DFT results

1. cobalt–ruthenium neutral-atom pair in isolation, lowest state found, head-on (180° c.m. scattering), c.m. energies: scalar-relativistic Hartree-Fock (remark: not checked against measurements) distance of closest approach (at 3 eV) 1.927 Å, distance of closest approach (at 10 eV) 1.613 Å, distance of closest approach (at 30 eV) 1.297 Å, distance of closest approach (at 100 eV) 1.021 Å, distance of closest approach (at 300 eV) 0.805 Å, distance of closest approach (at 1000 eV) 0.602 Å
2. beryllium–aluminum neutral-atom pair in isolation, lowest state found, head-on (180° c.m. scattering), c.m. energies: scalar-relativistic Hartree-Fock (remark: not checked against measurements) distance of closest approach (at 1 eV) 1.839 Å, distance of closest approach (at 3 eV) 1.595 Å, distance of closest approach (at 10 eV) 1.272 Å, distance of closest approach (at 30 eV) 0.915 Å, distance of closest approach (at 100 eV) 0.617 Å, distance of closest approach (at 300 eV) 0.4165 Å
3. isolated neutral Nb–Nb atom pair, lowest state found, head-on (180° c.m. scattering), c.m. energies: scalar-relativistic Hartree-Fock (remark: not checked against measurements) distance of closest approach (at 3000 eV) 0.4708 Å
4. ruthenium–lutetium neutral-atom pair in isolation, lowest state found, head-on (180° c.m. scattering), c.m. energies: scalar-relativistic r2SCAN (remark: not checked against measurements) distance of closest approach (at 1000 eV) 0.705 Å, distance of closest approach (at 3000 eV) 0.522 Å
5. chromium–ruthenium neutral-atom pair in isolation, lowest state found, head-on (180° c.m. scattering), c.m. energies: scalar-relativistic ωB97M-V (remark: not checked against measurements) distance of closest approach (at 1000 eV) 0.595 Å, distance of closest approach (at 3000 eV) 0.413 Å
6. iodine–tungsten neutral-atom pair in isolation, lowest state found, head-on (180° c.m. scattering), c.m. energies: scalar-relativistic CCSD(T) (remark: not checked against measurements) distance of closest approach (at 300 eV) 1.008 Å, distance of closest approach (at 1000 eV) 0.752 Å
7. carbon–cadmium neutral-atom pair in isolation, lowest state found, head-on (180° c.m. scattering), c.m. energies: scalar-relativistic LDA (remark: not checked against measurements) distance of closest approach (at 1 eV) 1.585 Å, distance of closest approach (at 3 eV) 1.486 Å, distance of closest approach (at 10 eV) 1.300 Å, distance of closest approach (at 30 eV) 1.078 Å, distance of closest approach (at 100 eV) 0.826 Å, distance of closest approach (at 300 eV) 0.623 Å
8. nickel–zirconium neutral-atom pair in isolation, lowest state found, head-on (180° c.m. scattering), c.m. energies: scalar-relativistic MP2 (remark: not checked against measurements; less sure, as one determinant describes the pair poorly) distance of closest approach (at 100 eV) 1.003 Å
9. an isolated pair of neutral Cr and Zr atoms, lowest electronic state found, head-on collision, by centre-of-mass energy: scalar-relativistic LDA (remark: not checked against measurements) distance of closest approach (at 1 eV) 1.516 Å, distance of closest approach (at 3 eV) 1.467 Å, distance of closest approach (at 10 eV) 1.357 Å, distance of closest approach (at 30 eV) 1.204 Å, distance of closest approach (at 100 eV) 0.993 Å, distance of closest approach (at 300 eV) 0.796 Å
10. cadmium–tin neutral-atom pair in isolation, lowest state found, head-on (180° c.m. scattering), c.m. energies: scalar-relativistic Hartree-Fock (remark: not checked against measurements) distance of closest approach (at 1 eV) 2.333 Å, distance of closest approach (at 3 eV) 2.105 Å, distance of closest approach (at 10 eV) 1.808 Å, distance of closest approach (at 30 eV) 1.530 Å, distance of closest approach (at 100 eV) 1.243 Å, distance of closest approach (at 300 eV) 0.985 Å
11. an isolated pair of neutral H and Na atoms, lowest electronic state found, head-on collision, by centre-of-mass energy: scalar-relativistic r2SCAN (remark: not checked against measurements) distance of closest approach (at 1000 eV) 0.0943 Å
12. magnesium–iridium neutral-atom pair in isolation, lowest state found, head-on (180° c.m. scattering), c.m. energies: scalar-relativistic CCSD(T) (remark: not checked against measurements; lacks spin-orbit coupling, which matters here) distance of closest approach (at 10 eV) 1.540 Å, distance of closest approach (at 30 eV) 1.288 Å, distance of closest approach (at 100 eV) 1.017 Å
13. an isolated pair of neutral Cd and W atoms, lowest electronic state found, head-on collision, by centre-of-mass energy: scalar-relativistic MP2 (remark: not checked against measurements; lacks spin-orbit coupling, which matters here) distance of closest approach (at 1 eV) 2.221 Å, distance of closest approach (at 3 eV) 2.051 Å, distance of closest approach (at 10 eV) 1.795 Å, distance of closest approach (at 30 eV) 1.519 Å, distance of closest approach (at 100 eV) 1.219 Å
14. palladium–bismuth neutral-atom pair in isolation, lowest state found, head-on (180° c.m. scattering), c.m. energies: scalar-relativistic ωB97M-V (remark: not checked against measurements; lacks spin-orbit coupling, which matters here) distance of closest approach (at 1 eV) 2.073 Å, distance of closest approach (at 3 eV) 1.959 Å, distance of closest approach (at 10 eV) 1.768 Å, distance of closest approach (at 30 eV) 1.545 Å, distance of closest approach (at 100 eV) 1.276 Å
15. an isolated pair of neutral P and Rb atoms, lowest electronic state found, head-on collision, by centre-of-mass energy: scalar-relativistic PBE0 (remark: not checked against measurements) distance of closest approach (at 1 eV) 2.196 Å, distance of closest approach (at 3 eV) 1.914 Å, distance of closest approach (at 10 eV) 1.604 Å, distance of closest approach (at 30 eV) 1.334 Å, distance of closest approach (at 100 eV) 1.041 Å, distance of closest approach (at 300 eV) 0.759 Å
16. chlorine–rhenium neutral-atom pair in isolation, lowest state found, head-on (180° c.m. scattering), c.m. energies: scalar-relativistic LDA (remark: not checked against measurements; lacks spin-orbit coupling, which matters here) distance of closest approach (at 1 eV) 1.671 Å, distance of closest approach (at 3 eV) 1.617 Å, distance of closest approach (at 10 eV) 1.490 Å, distance of closest approach (at 30 eV) 1.298 Å, distance of closest approach (at 100 eV) 1.052 Å